Calculated properties

RhB (rhodium monoboride) (I4/mmm) was studied in hybrid DFT (HSE06), where its calculated energy gap equals 0.00 eV.
HfSn3S8 (P2) was studied in WC (remark: doubtful: it includes the strain energy of another functional's geometry), where its E_mix (ref. SnS2 and HfS2, both Pbcn) equals 3.899 meV atom⁻¹.
Within HSE06+D3(BJ), InSbS (C2/m) is found to have a V/N of 27.3 Å3/atom.
Pt2W (I4/mmm) was studied in r2SCAN+SOC, where its formation energy per atom equals -0.18 eV/atom.
AgGeP (R3m) was studied in PET-OMAD-S (machine-learned potential), where its modulus of rigidity (Hill average) equals 15.36 GPa, its aggregate Young's modulus Y (VRH) equals 42.57 GPa, its single-crystal elastic constant C11 equals 92.41 GPa, its single-crystal elastic constant C12 equals 24.31 GPa, its single-crystal elastic constant C13 equals 34.39 GPa and its single-crystal elastic constant C33 equals 245.3 GPa.
Within HSE06+D3, ordered AlSe0.5S0.5 (P3m1) (in the Ga2SeS lattice) (remark: without LO-TO splitting) is found to have a highest-frequency Γ mode without LO–TO splitting of 484 cm⁻¹.
Bi2AgCuO4 (C2/m) was studied in hybrid DFT (HSE06), where its formation energy per atom equals -0.77 eV/atom.
Within DFT (r2SCAN), Ti6AlSb2 (P-62m) (on the lattice of Ti6SnSb2) is found to have an electronic density of states near the Fermi level (within about 0.2 eV) of 0.461 states/eV per atom.
Within optPBE-vdW, AgPtBa6 (Amm2) is found to have a V/N of 46.3 Å3/atom.
Within r2SCAN+rVV10, PbBiO2Cl (Cmcm) (remark: doubtful: it includes the strain energy of another functional's geometry) is found to have a formation energy per atom of -1.54 eV/atom.
Cs5HF4 (C2/m) was studied in DFT-PBEsol, where its formation energy per atom equals -2.17 eV/atom.
Within MACE-MPA-0 (machine-learned potential), InB3P4 (Cm) (remark: without LO-TO splitting) is found to have a highest-frequency Γ mode without LO–TO splitting of 567 cm⁻¹.